With DFT (PBEsol), we obtain for polar orthorhombic Hf$_{0.5}$Zr$_{0.5}$O$_2$ (No. 29) with 3.12% of the anions replaced by N and 1.56% of the O sites vacant to balance charge ((111) thin film under +2% biaxial strain, one quasirandom Hf$_{16}$Zr$_{16}$O$_{61}$N$_2$ supercell) (remark: not checked against measurements) a ⟨ε^S⟩, static relative permittivity of 26.8, a clamped out-of-plane dielectric constant of the film (static) of 24.8, an average high-frequency dielectric constant ε$_∞$ of 5.40, a κ along the long axis a (static, fixed strain) of 23.0, an ε$_{22}$(0), electronic plus ionic, at fixed strain of 28.5 and an ε$_{33}$^S (static, polar axis c) of 28.9.

Calculations on a cell of 16 SrO formula units in the NaCl structure with 2 Mg substituting for Sr (one quasi-random cell, stress-free, space group Cm, pseudocubic axes a ≤ b ≤ c, single domain at 0 K and fixed strain) with DFT-LDA (remark: the same calculation in r2SCAN+rVV10 missed its lab check) yield an avg. static dielectric constant κ of 26.3, a total (electronic + ionic) dielectric constant along a of 39.1, a b-axis static dielectric constant of 19.9 and a static dielectric tensor component ε$_{cc}$ of 19.9.

Calculations on perovskite-type KNbO$_3$ ((111)-oriented film under -2% biaxial strain, space group R3m, pseudocubic axes with a ≤ b ≤ c, single domain, 0 K, constant strain) with r²SCAN+rVV10 with PBEsol's Born charges and ε∞ (remark: this method missed its lab check; the cell is polar, so this may be a frozen ferroelectric's response) yield an avg. static dielectric constant κ of 51.6, a static out-of-plane permittivity of 38.7, a total (electronic + ionic) dielectric constant along a of 51.6, a b-axis static dielectric constant of 51.6 and a static dielectric tensor component ε$_{cc}$ of 51.6.

Calculations on polar o-ZrO$_2$ co-doped on the cation sublattice with Ba (6.25%) and Ta (12.5%) (no applied stress, one SQS realization with cell contents Zr$_{26}$Ta$_4$Ba$_2$O$_{64}$) with r²SCAN+rVV10 yield a ⟨ε^S⟩, static relative permittivity of 27.4, a κ along the long axis a (static, fixed strain) of 24.0, an ε$_{22}$(0), electronic plus ionic, at fixed strain of 29.9 and an ε$_{33}$^S (static, polar axis c) of 28.2.

Calculations on polar o-ZrO$_2$ co-doped on the cation sublattice with Y (6.25%) and V (6.25%) (no applied stress, one SQS realization with cell contents Zr$_{28}$Y$_2$V$_2$O$_{64}$) with r2SCAN meta-GGA (remark: the polar phase is strongly distorted; linear only in small fields) yield a ⟨ε^S⟩, static relative permittivity of 42.9, a κ along the long axis a (static, fixed strain) of 23.2, an ε$_{22}$(0), electronic plus ionic, at fixed strain of 37.1 and an ε$_{33}$^S (static, polar axis c) of 68.3.

With HSE06 hybrid DFT, we obtain for polar orthorhombic (Pca21) Hf0.5Zr0.5O2 with Zn on 3.12% of the cation sites and W on 3.12% of the cation sites (stress-free, one quasi-random Hf15Zr15ZnWO64 cell) a ⟨ε^S⟩, static relative permittivity of 24.0, a κ along the long axis a (static, fixed strain) of 20.5, an ε$_{22}$(0), electronic plus ionic, at fixed strain of 25.9 and an ε$_{33}$^S (static, polar axis c) of 25.7.

Calculations on O-deficient, Ca-doped monoclinic Hf$_{0.25}$Zr$_{0.75}$O$_2$ (P21/c), 6.25% of cation sites holding Ca and 3.12% of O sites empty for charge neutrality (no applied stress, one SQS realization with cell contents Zr$_{23}$Hf$_7$Ca$_2$O$_{62}$) with r²SCAN+rVV10 yield a ⟨ε^S⟩, static relative permittivity of 18.7, a lowest principal static κ at fixed strain of 15.6, an intermediate principal static dielectric constant at constant strain of 19.7 and an ε$_{max}$^S (static, largest principal value) of 20.8.

With r²SCAN+rVV10, we obtain for tetragonal (P42/nmc) ZrO2 with Sc on 12.5% of the cation sites and compensating vacancies on 3.12% of the O sites (clamped to the polar phase's (001) plane at +2% biaxial strain, in its own lowest orientation, one quasi-random Zr28Sc4O62 cell) (remark: this method missed its lab check; the tetragonal cell is distorted, and is tetragonal only on average) a ⟨ε^S⟩, static relative permittivity of 18.3, a static permittivity normal to the film at fixed strain, with its fourfold axis in the film's plane of 19.5, a lowest principal static κ at fixed strain of 15.2, an intermediate principal static dielectric constant at constant strain of 19.8 and an ε$_{max}$^S (static, largest principal value) of 20.0.

With r²SCAN+rVV10 with PBEsol's Born charges and ε∞, we obtain for perovskite-type SrTiO$_3$ in which lead replaces 6 of the strontium atoms in 8 formula units (one special quasirandom structure, stress-free geometry, space group P4mm, pseudocubic a ≤ b ≤ c, mechanically clamped single domain at 0 K) (remark: this method missed its lab check; the cell is polar, so this may be a frozen ferroelectric's response; omits the quantum motion that keeps real SrTiO3 non-polar) an avg. static dielectric constant κ of 114, a total (electronic + ionic) dielectric constant along a of 156, a b-axis static dielectric constant of 156 and a static dielectric tensor component ε$_{cc}$ of 30.5.

With DFT (PBEsol), we obtain for tetragonal (P42/nmc) HfO2 with Y on 3.12% of the cation sites and H on 1.56% of the anion sites (stress-free, one quasi-random Hf31YO63H cell) (remark: the same calculation in r2SCAN+rVV10 missed its lab check; functionals disagree widely) a ⟨ε^S⟩, static relative permittivity of 97.3, a lowest principal static κ at fixed strain of 18.5, an intermediate principal static dielectric constant at constant strain of 130.4 and an ε$_{max}$^S (static, largest principal value) of 142.9.

Calculations on perovskite-type SrZrO$_3$ in which magnesium replaces 1 of the strontium atoms in 8 formula units (stress-free, space group Pm, pseudocubic axes a ≤ b ≤ c, single domain at 0 K and fixed strain) with r²SCAN+rVV10 with PBEsol's Born charges and ε∞ (remark: this method missed its lab check; the cell is polar, so this may be a frozen ferroelectric's response) yield an avg. static dielectric constant κ of 30.5, a total (electronic + ionic) dielectric constant along a of 30.9, a b-axis static dielectric constant of 31.1 and a static dielectric tensor component ε$_{cc}$ of 29.6.

Calculations on monoclinic ZrO$_2$ (P21/c) with Sr on 3.12% of its metal sites, 1.56% of its O sites vacant as charge compensation and an extra 3.12% vacant without it (no applied stress, one SQS realization with cell contents Zr$_{31}$SrO$_{61}$) with DFT (PBEsol) (remark: not checked against measurements) yield a ⟨ε^S⟩, static relative permittivity of 21.7, an average high-frequency dielectric constant ε$_∞$ of 6.19, a lowest principal static κ at fixed strain of 17.7, an intermediate principal static dielectric constant at constant strain of 22.2 and an ε$_{max}$^S (static, largest principal value) of 25.1.